Simulation summary

cubic Mg2Sc6C (space group Fm-3m), substitutional N on the C site, 1 in 4 | rev-vdW-DF2 | density of states N(E) averaged over approximately EF ± 0.4 eV: 1.178 states/eV per atom
tetragonal Hf2TiGe2 (space group P4/mbm), neutral N interstitial, 30-atom cell | GGA-PBEsol | density of states N(E) averaged over approximately EF ± 0.4 eV: 0.616 states/eV per atom